Calculated properties

gaseous Mo(N(CH3)2)I3 by r2SCAN-D4//ωB97X-D3(BJ) (remark: the singlet is spin-contaminated, so the true gap may be twice this) → energy of the singlet relative to the triplet 34.5 kJ/mol
gaseous Ir(SiCl3)Cl2 by ωB97M-V//ωB97X-D3(BJ) (remark: strong spin-orbit coupling is left out) → energy of the singlet relative to the triplet 13.7 kJ/mol